r²SCAN+D3(BJ)-ATM+SOC gives a Ta_Ti center in c-TiS₂ (1 in every 16 substituted) a ΔE_sub of 0.62 eV.
GGA-PBEsol predicts that a Zn_Li center in tetragonal Li₂CrF₆ (P4₂/mnm, No. 136) (1 in every 8 substituted) has a ΔE_sub of 1.02 eV.